DFT results

RbCrCl3 [C2/c] by DFT-HSE06 (remark: not the ground state) -> computed band gap 3.31 eV
Fe6 Ga2 N1 [P4/mmm], Mn<sub>Fe</sub> (12-fold site), substitution level 1/24 by DFT-HSE06 -> total magnetic moment per cell 64.21 Bohr magnetons, largest on-site spin moment 3.719 Bohr magnetons
Bi1 Br6 In1 Tl2 [R3], Cl<sub>Br</sub> (site 2 of 2), substitution level 1/18 by DFT (LDA) (remark: doubtful: it includes the strain energy of another functional's geometry) -> substitution energy -0.22 eV
O6 Pb2 Ru1 Ta1 [R-3], (11-20) surface plane, 11.3-Å-thick slab by DFT-PBEsol -> D(E) averaged from about 0.2 eV below to about 0.2 eV above E<sub>F</sub> 0.358 states/eV per atom, spin polarization around the Fermi energy -79.92 %, largest on-site spin moment 0.640 Bohr magnetons
O1 Zr2 [P4<sub>2</sub>/mnm] by DFT-r2SCAN -> V/N 16.0 A^3/atom
Hf1 Pt1 S2 Se2 [P-3m1], Br<sub>Se</sub>, substitution level 1/8 by DFT-HSE06 (remark: doubtful) -> total magnetic moment per cell 1 Bohr magnetons
Ga2 Li2 S3 Se1 [C2] by DFT-HSE06 -> heat of formation -1.12 eV atom⁻¹
Ag1 I6 Na2 Y1 [R3], V<sub>I</sub><sup>0</sup> (4-fold site), 30-atom supercell, referenced to the pure elements by DFT-r2SCAN -> E<sub>form</sub> 3.22 eV
ZrTiB4 [P6/mmm], Nb substituting for Ti, 11.1% Nb by DFT-r2SCAN -> a-axis length 3.100 Å, unit-cell edge length c 6.798 Å, avg. dopant–NN distance (12 neighbors) 2.415 Å, change in cell volume per atom 0.413 %
Mo4 S4 Se3 Te1 [P1], I<sub>S</sub> (site 1 of 4), substitution level 1/8 by r2SCAN+D3(BJ) -> substitution energy 1.88 eV
Al2 Co3 Ti1 [P4/mmm], (110) surface plane, 4.1-Å-thick slab by DFT-PBEsol -> work function φ 4.63 eV
Bi1 Cu1 Sr1 [P-6m2], (11-20) surface plane, 4.5-Å-thick slab by DFT-HSE06 -> conduction band minimum below the vacuum level 2.74 eV
Ru3 Si2 W1 [P4/mmm], (101) surface plane, 11.0-Å-thick slab by DFT-PBEsol -> work function φ 4.42 eV
Ir1 Rh1 Ta1 [P6<sub>3</sub>/mmc] by rev-vdW-DF2 -> D(E) averaged from about 0.4 eV below to about 0.4 eV above E<sub>F</sub> 0.652 states/eV per atom
Ge2 La1 Pt1 Rh1 [P4/nmm], (100) surface plane, 6.4-Å-thick slab by r2SCAN+SOC -> D(E) averaged from about 0.2 eV below to about 0.2 eV above E<sub>F</sub> 0.717 states/eV per atom
Al6 Ir5 [Immm], (001) surface plane, 6.3-Å-thick slab by DFT-PBEsol -> work function φ 4.87 eV
AlB2-type ZrB2 [P6/mmm], Cu substituting for Zr, 12.5% Cu by DFT-HSE06 -> D(E) averaged from about 0.4 eV below to about 0.4 eV above E<sub>F</sub> 0.129 states/eV per atom
Se1 Te3 W2 [P-3m1], W<sub>Te</sub><sup>0</sup> (site 1 of 3), 48-atom supercell, referenced to the pure elements by mBEEF (remark: doubtful: it includes the strain energy of another functional's geometry) -> E<sub>form</sub> 4.75 eV
Ag5 Hf1 [P4/mmm] by optB88-vdW -> computed band gap 0.00 eV
Ag2 Ge1 Mg1 Te4 [I-42m], (100) surface plane, 6.3-Å-thick slab by DFT-PBEsol -> computed minimum direct band gap 1.399 eV
Au3 La3 Sb4 [I-43d], Bi<sub>Sb</sub>, substitution level 1/16 by optB88-vdW (remark: doubtful: it includes the strain energy of another functional's geometry) -> substitution energy 0.33 eV
As1 O6 Sb1 Sr1 [P312] by DFT-HSE06 -> computed band gap 5.15 eV
C3 Nb1 Ta2 W1 [R3m], (11-20) surface plane, 7.7-Å-thick slab by HISS -> computed band gap 0.00 eV
Pd3Cu5 [Cmmm] by DFT-HSE06 -> computed band gap 0.00 eV